{"compound": "amorphous InGaZnO4 of low density (5.53 g/cm³)", "system": "O atom (bonded to 1 In, 1 Ga and 2 Zn; 2.89 Å from the defect) at interstitial H (charge -1; as H on metal; nearest metals Zn at 1.6 Å, Zn at 1.7 Å, In at 2.3 Å, Ga at 3.3 Å and Zn at 3.5 Å)", "method": "r2SCAN", "remark": "not checked against measurements; a learned potential made the glass; usually not the lowest form at this charge; without the cell's charged background, about 0.2 eV higher per unit of positive charge; with the core hole its sign may differ", "initial-state O 1s binding energy relative to the average for oxygen in the defect-free film [eV]": 0.43, "initial-state O 1s core-level binding energy shift relative to the same atom in the defect-free structure [eV]": -0.33}